Formula  Symmetry  Case  Functional  Remark  Result
Ba2Zn2PSbO  P1  -  HSE  -  calculated E$_{gap}$ 1.1 eV
Cs$_2$IrClBr$_5$  I4mm  -  LDA  -  electronic DOS in a window of about ±0.2 eV centered on the Fermi energy 0.944 states/eV per atom; spin polarization around the Fermi energy -47.11 %; maximum spin magnetic moment on a single atom 0.493 Bohr magnetons
VNi$_2$Ga(110) surface  P4/mmm  7.4 Å film  GAM  doubtful: it includes the strain energy of another functional's geometry  E$_{surf}$ 2.1 J m⁻²
Ti$_5$In$_2$Bi(100) surface  I4/mmm  4.2 Å film  HISS  -  calculated E$_{gap}$ 0.0 eV
ordered Sc$_{0.5}$In$_{0.5}$N(010) surface  Pmc2$_1$  12.2 Å film  LDA  doubtful: it includes the strain energy of another functional's geometry  E$_{surf}$ 1.4 J m⁻²
Ni$_6$In$_2$SnSb  Pmm2  neutral In vacancy ($\mathrm{V_{In}}$) (site 1 of 2), 30-atom cell, from the pure elements  LDA  doubtful: it includes the strain energy of another functional's geometry  energy of formation 3.3 eV
Pb$_7$SnS$_6$Se$_2$  P-1  neutral O interstitial defect ($\mathrm{O_{i}}$), 32-atom cell, from the pure elements  GGA-PBEsol  -  energy of formation -0.3 eV
K$_2$PdS$_2$  Cmc2$_1$  -  AM05  -  calculated direct gap E$_g$,dir 1.464 eV